## Ca2Na2SeTeF2 in P4mm
vdW-DF3-opt2 results
cell volume per atom: 20.7 Å³ per atom